{"formula": "Zr4CN3", "sg": "R-3m", "case": "hafnium incorporated on the zirconium sublattice (HfZr) (next to 6 N), 25% Hf substitution", "xc": "DFT-PBE", "lattice constant a [Å]": 3.261, "c-axis length [Å]": 31.98, "average bond length at the dopant site (6 nearest neighbors) [Å]": 2.263, "volumetric strain based on volume per atom [%]": -0.915}
{"formula": "GeCN2O", "sg": "Cc", "xc": "DFT-PBEsol", "reciprocal of the direction-averaged inverse hole effective mass [m0]": 1.914}